Simulation summary

| Crystal | Symmetry | Method | Result |
|---|---|---|---|
| TiP2 | Pnma, No. 62 | GGA-PBEsol | atomic volume 14 Å3/atom |
| TlMgCl3 | Pm-3m | r2SCAN+rVV10 | mass per unit volume 4.61 g/cm^3; formation energy ΔE_cp relative to the most competing phases 13 meV per atom; atomization energy per atom 3.46 eV per atom |